Computed values

| compound | symmetry | system | functional | remark | result |
|---|---|---|---|---|---|
| AlFeCo2 | P4/mmm | Mo substituting for Fe, 25% Mo | GGA-PBEsol | - | unit-cell edge length a 4.015 Å; avg. dopant–NN distance (8 neighbors) 2.483 Å; change in cell volume per atom 2.490 % |
| monoclinic Al2InGa2P3As2 | Cm | (010) slab, 8.0 Å thick | SevenNet-0 (machine-learned potential) | - | specific surface energy 0.61 J/m² |
| hexagonal InAlO3 | P63/mmc | phosphorus dopant on an oxygen site (P_O) (4-fold site), 1 of 18 replaced | PBE+D3(BJ) | doubtful: it includes the strain energy of another functional's geometry | substitution energy 7.05 eV |
| InGaN2 | P3m1 | (11-20) surface, 10.1 Å film | GGA-PBEsol | - | electron affinity χ 4.70 eV |